Calculated properties

Task: estimate the r²SCAN result for TaVRh₂ (P4/mmm, tetragonal).
Answer: mean Bader charge (Ta) 1.21 e, mean Bader charge (V) 1.02 e and mean Bader charge (Rh) -1.11 e

Task: estimate the r2SCAN+U+rVV10 result for Na3MoCl6 (P-31c).
Answer: electron mass (in the ab plane) 8.0 m_e and electron mass (along c) 2.3 m_e

Task: estimate the r2SCAN+rVV10 result for vanadium disulfide (R3̄m, rhombohedral).
Answer: absorption of a small sphere in water (400 to 700 nm) 16 μm²/μm³ and absorption of a small sphere in water (700 to 1350 nm) 5.1 μm²/μm³

Q: What does r²SCAN give for Pr₂Co₇B₃ (P6/mmm, hexagonal)?
A: The electrons per atom (filled shells, Pr 5d) is 2.5, the band centre from the Fermi level (filled shells, Pr 5d) is -2.90 eV, the electrons per atom (filled shells, Co 3d) is 7.8, the band centre from the Fermi level (filled shells, Co 3d) is -2.28 eV, the electrons per atom (filled shells, B 2p) is 2.6 and the band centre from the Fermi level (filled shells, B 2p) is -3.82 eV.

Task: estimate the r2SCAN+rVV10 result for Fr₂RbNbTe₄ (I4̄2m, tetragonal).
Answer: mean Bader basin volume (Fr) 45.8 Å³, mean Bader basin volume (Rb) 32.3 Å³, mean Bader basin volume (Nb) 18.6 Å³ and mean Bader basin volume (Te) 57.7 Å³

Task: estimate the r2SCAN+rVV10 result for C6H3CsN2O6 (P-1).
Answer: distance to the next valence band 0.23 eV

Task: estimate the r²SCAN result for Ag₅In (C2/m, monoclinic).
Answer: elastic constant (C44) 22.3 GPa, elastic constant (C55) 21.2 GPa, elastic constant (C66) 32.7 GPa, elastic constant (C15) 14.1 GPa, elastic constant (C25) -14.7 GPa and elastic constant (C35) 1.3 GPa

Task: estimate the r²SCAN result for Zr5Fe3 (P4/mmm).
Answer: volume 18.3 Å³ per atom

Q: What does r²SCAN give for ZrFeAs (I4/mmm, tetragonal)?
A: The states at the Fermi level is 0.38 per eV per atom.

Q: What does r²SCAN give for Rh₅Be₇ (Immm, orthorhombic)?
A: The electrons per atom (filled shells, Rh 4d) is 8.3 and the band centre from the Fermi level (filled shells, Rh 4d) is -2.86 eV.

Task: estimate the r²SCAN result for MgZr₂Cu₂ (P4/mbm, tetragonal).
Answer: absorption of a small sphere in water (400 to 700 nm) 17 μm²/μm³ and absorption of a small sphere in water (700 to 1350 nm) 5.1 μm²/μm³

Q: What does r²SCAN give for HfZn₂Sn (P4/mmm, tetragonal)?
A: The colour CIELAB (L*) is 79, the colour CIELAB (a*) is -3, the colour CIELAB (b*) is 0.00 and the colour CIELAB (C*) is 3.

Q: What does r²SCAN give for Cu2Ge (Pnma)?
A: The states at the Fermi level per eV per atom of its element (Cu 3d) is 0.10, the states at the Fermi level per eV per atom of its element (Ge 4s) is 0.070 and the states at the Fermi level per eV per atom of its element (Ge 4p) is 0.40.

Q: What does r²SCAN give for La₃RuPt (P2₁/c, monoclinic)?
A: The mean Bader basin volume (La) is 26.3 Å³, the mean Bader basin volume (Ru) is 28.6 Å³ and the mean Bader basin volume (Pt) is 33.7 Å³.

Task: estimate the r2SCAN+SOC result for Tl2Pb(TeO3)2 (R-3m).
Answer: r2SCAN gap with the coupling 2.36 eV

Task: estimate the r²SCAN result for Sc₆RhZn₅ (Cmmm, orthorhombic).
Answer: volume 18.1 Å³ per atom